Calculated properties

With DFT-PBEsol, we obtain for clinosafflorite (cobalt diarsenide) (remark: doubtful: the gap is so narrow that the bands may be crossed or inverted) a calculated band gap of 0.10 eV. Experimentally, it has a band gap of 0.35 eV (thermal gap, approximate).

With PBE+SOC, we obtain for the (001) surface of rock-salt YS in Fm-3m (11.1 Å film) a calculated band gap of 0.00 eV. In experiments on bulk YS (Fm-3m), the band gap is 0 eV (a metal, no gap).

With r2SCAN+D3(BJ), we obtain for a 2D sheet of Bi3SbSe3Te3 in No. 8 (2 layers) a calculated band gap of 0.73 eV.

With HSE06@PBE, we obtain for a (10-10)-oriented surface of wurtzite gallium nitride (8.4 Å film) a calculated band gap of 2.64 eV. Measurements on bulk GaN (P63mc) find a band gap of 3.39 eV (300 K).